{"compound": "W2TaMo3", "space_group": "P2/m, monoclinic", "method": "r²SCAN", "average W-site bond length (14 nearest neighbors) [Å]": 2.929}